Simulation summary

Formula & System & Theory & Result \\
\hline
aqueous [Hf(C2H3O2)2(H2O)4]²⁺ & dodecahedral, singlet, ligand bound by 4 carboxyl O; ligand, in any protonation state: acetate & ωB97M-V/SMD//B3LYP-D4 with no outer waters & min. Wiberg BO for Hf–O(carboxyl) 0.41; highest Hf–O(carboxyl) Wiberg bond order 0.43; Hf–O$_w$ Wiberg bond index (min) 0.40; maximum Hf–OH₂ Wiberg bond index 0.44 \\
[Hf(C$_6$H$_6$NO$_6$)(OH)(H$_2$O)$_3$] in water & dodecahedral, singlet, ligand bound by 1 amine N and 3 carboxyl O; ligand, in any protonation state: nitrilotriacetate & ωB97M-V/SMD//B3LYP-D4 with no outer waters & min. Wiberg BO for Hf–O(carboxyl) 0.45; highest Hf–O(carboxyl) Wiberg bond order 0.52; Hf–N(amine) Wiberg bond index 0.32; Wiberg bond index (WBI) between Hf and the hydroxo ligand 0.80; Hf–O$_w$ Wiberg bond index (min) 0.30; maximum Hf–OH₂ Wiberg bond index 0.36 \\